First-principles data

The reaction O-H* + Hf(NO3)4 → O-Hf(NO3)3* + HNO3 at a full inhibitor layer of butanethiol (bound by BuSH + OH* → C4H9S* + H2O; 3.3 per nm²), less one molecule per cell, on OH-terminated amorphous HfO2 (6.7 OH nm⁻²) (in-plane cell area 1.19 nm²) was studied in optB88-vdW//r²SCAN+rVV10 (remark: not checked against measurements; a higher saddle may lie on the way; an unconfirmed saddle; one patch of a glass that a learned potential made), where its transition-state energy referenced to the reactants at infinite separation equals -1.39 eV, its energy barrier with respect to the adsorbed state equals 0.39 eV and its shift of the transition-state energy by the inhibitor, inhibited less uninhibited surface, each at its best site equals 0.13 eV.

The reaction MoCl5 → MoCl4* + Cl* at a full inhibitor layer of benzaldehyde (bound by benzaldehyde → benzaldehyde*; 2.2 per nm²), less one molecule per cell, on clean TiN(100) surface (1.78 nm² slab cell, gas phase at 10 Pa) was studied in transition-state theory on r²SCAN+rVV10 (remark: not checked against measurements; an unconfirmed saddle; its electronic state is in doubt; other bonds change too; the inhibitors move aside, over an unknown barrier; with estimated vibrations), where its log10(k_−1/s⁻¹) for the reverse step at 400 °C equals 6.9.

Within transition-state theory on optB88-vdW//r²SCAN+rVV10, the reaction Ru(chd)(CO)2* + H2 → Ru(chd)(CO)2(H2) (which leaves the surface) on AlN(0001), with NH2 on three in four of the top Al atoms and NH3 on the rest, carrying the product of Ru(chd)(CO)3 → Ru(chd)(CO)2* + CO (1.00 nm² slab cell, gas phase at 10 Pa) (remark: not checked against measurements; a barrierless path may exist; the polar slab has an unscreened field; the surface rearranged as it relaxed) is found to have an Arrhenius activation energy of the surface reaction starting from the adsorbed state at 250 °C of 0.45 eV, a lg(k/s⁻¹) for the reaction starting from the adsorbed state, 250 °C of 11.1, a log10(k_−1/s⁻¹) for the reverse step at 250 °C of 12.0 and a log10 of the reaction probability per impingement at T = 250 °C of -1.9.

The reaction Hf(NMe2)4 → Hf(NMe2)3* + NMe2* (with further changes of bonds; Hf(NMe2)4 = tetrakis(dimethylamido)hafnium) on clean (010) surface of orthorhombic NiSi (Pnma, b < a and b < c) (1.13 nm² slab cell, gas phase at 10 Pa) was studied in transition-state theory on optB88-vdW//r²SCAN+rVV10 (remark: r2SCAN+rVV10 missed its lab check on sticking probabilities; a lower path may exist; crowded by its periodic images; other bonds change too; the slab has a lower form), where its Arrhenius activation energy of the surface reaction starting from the adsorbed state at 250 °C equals 1.12 eV, its lg(k/s⁻¹) for the reaction starting from the adsorbed state, 250 °C equals 2.8, its log10(k_−1/s⁻¹) for the reverse step at 250 °C equals 0.5 and its log10(forward TOF / s⁻¹) at 250 °C, without the back reaction equals 2.8.